Simulation summary

| formula | symmetry | system | theory | γ_surf [J/m^2] |
|---|---|---|---|---|
| CuCoAl2(1 1 0) surface | P4/mmm | 8.0 Å film | MACE-MPA-0 (machine-learned potential) | 1.48 |
| ordered PbS0.5Se0.5(1 1 0) surface | P2/m | 7.4 Å film | GGA-PBEsol | 0.44 |